Calculated properties

Within r²SCAN on HSE06 geometries, the S_O–W_Hf complex in monoclinic HfO₂ in #14 (charge -1, spin 3/2, on the O site with 3 Hf at a mean 2.08 Å, about C1 symmetry, nucleus: Hf with 6 O at 2.09 to 2.21 Å and 1 S at 2.40 Å, 4.39 Å from the atom with the most spin) is found to have a net spin within the atom's Voronoi cell of 0.029 electrons.